Within PBE+D3(BJ), a sheet of BiITe (P63mc) (2 layers) (remark: doubtful) is found to have an ionization energy of 5.04 eV.